harmonic transition-state theory on optB88-vdW//rev-vdW-DF2 gives the step COH* → OH* + C* on θ-CuAl2(101) terminated by both Al and Cu (remark: the same calculation in rev-vdW-DF2 missed its lab check on barriers) a log10 of the forward rate constant in s⁻¹ (200 °C) of 12.3, a log10 of the forward rate constant in s⁻¹ (300 °C) of 12.5 and a log10 of the forward rate constant in s⁻¹ (400 °C) of 12.6. harmonic transition-state theory on rev-vdW-DF2 predicts that cyclopentadienyl transfer from adsorbed Al(CH3CH(CH2)CH3)(Cp) to the Al/Ru-terminated RuAl(110) surface to leave adsorbed Al(CH3CH(CH2)CH3) (remark: this method missed its lab check on barriers; an adsorbate's ring lies on the surface, and has nearly left its metal) has a log10 of the forward rate constant in s⁻¹ (200 °C) of 11.9, a log10 of the forward rate constant in s⁻¹ (300 °C) of 12.2 and a log10 of the forward rate constant in s⁻¹ (400 °C) of 12.3. harmonic transition-state theory on RPBE//rev-vdW-DF2 gives AlH2–acac bond cleavage in AlH2(acac)*, leaving AlH2* and acac*, on Ir(111) (acac: acetylacetonate) (remark: a bond is so stretched that an adsorbate may be little more than its pieces; the barrier may be far too high, as the path may not begin at the reactant's lowest pose) a log10 of the forward rate constant in s⁻¹ (200 °C) of -24.3, a log10 of the forward rate constant in s⁻¹ (300 °C) of -18.1, a log10 of the forward rate constant in s⁻¹ (400 °C) of -13.7 and a log10 of the backward rate constant in s⁻¹ (300 °C, per site at unit coverages) of 2.9. harmonic transition-state theory on optB88-vdW//rev-vdW-DF2 predicts that the surface reaction Hf(NH2)F2(ads) + H(ads) → Hf(NH2)F(ads) + HF(ads) on Hf/N-terminated HfN(100) (remark: the same calculation in rev-vdW-DF2 missed its lab check on barriers; freeing the products takes more than this barrier; only an estimate, as no saddle converged; a reactant or product has no intact minimum) has a log10 of the forward rate constant in s⁻¹ (200 °C, per site at unit coverages) of -17.4, a log10 of the forward rate constant in s⁻¹ (300 °C, per site at unit coverages) of -12.1 and a log10 of the forward rate constant in s⁻¹ (400 °C, per site at unit coverages) of -8.4. harmonic transition-state theory on rev-vdW-DF2 gives Ta(NH2)Br5* → TaBr5* + NH2* on the N-terminated ε-TaN(10-11) surface (remark: this method missed its lab check on barriers; the path may rise further; only an estimate, as no saddle converged; a reactant or product has no intact minimum; further bonds break past the saddle) a log10 of the forward rate constant in s⁻¹ (200 °C) of 7.6, a log10 of the forward rate constant in s⁻¹ (300 °C) of 8.4 and a log10 of the forward rate constant in s⁻¹ (400 °C) of 9.0. harmonic transition-state theory on RPBE//rev-vdW-DF2 predicts that CH3CH2I* dissociation to C2H5* and I* on the Mo(110) surface with 2.3 preadsorbed EtCp ligands per nm² (supercell area of 1.75 nm²) (remark: the barrier may be too high, as the path starts above the reactants' lowest state; the barrier may be too low, as DFT didn't follow the whole path; the reactant is unbound in this method, so this means little) has a log10 of the forward rate constant in s⁻¹ (200 °C) of 7.6, a log10 of the forward rate constant in s⁻¹ (300 °C) of 8.6 and a log10 of the forward rate constant in s⁻¹ (400 °C) of 9.3. harmonic transition-state theory on r2SCAN+rVV10//rev-vdW-DF2 predicts that the reaction AlH3(N(CH3)3)* → AlH2(N(CH3)3)* + H* on Al-terminated Al3Ti(110) precovered with 3.6 CH3CH(CH3)O per nm² (1.4 nm² cell) (remark: the same calculation in rev-vdW-DF2 missed its lab check on clean surfaces' barriers; the layer rearranges into a higher form than its reference, and a lower one may exist; may be too fast, as any rise to the separated fragments isn't counted) has a log10 of the forward rate constant in s⁻¹ (200 °C) of 12.9, a log10 of the forward rate constant in s⁻¹ (300 °C) of 13.0, a log10 of the forward rate constant in s⁻¹ (400 °C) of 13.1 and a log10 of the reaction probability per collision from the gas (300 °C, if the layer doesn't block it) of 0.0. harmonic transition-state theory on r2SCAN+rVV10//rev-vdW-DF2 predicts that the decomposition of adsorbed W(CH3)6 to adsorbed W(CH2)(CH3)5 and adsorbed H on silicon-terminated tetragonal WSi2(112) with 14.5 extra silicon atoms preadsorbed per square nanometer (supercell area of 1.24 nm²) (remark: the same calculation in rev-vdW-DF2 missed its lab check on clean surfaces' barriers; an adsorbed state may be short-lived; the search may have missed a lower arrangement of the layer; a lower path, on which other bonds change too, may exist; the barrier may be too low, as DFT didn't follow the whole path; may be too fast, as any rise to the separated fragments isn't counted) has a log10 of the forward rate constant in s⁻¹ (200 °C) of -5.6, a log10 of the forward rate constant in s⁻¹ (300 °C) of -2.2 and a log10 of the forward rate constant in s⁻¹ (400 °C) of 0.3.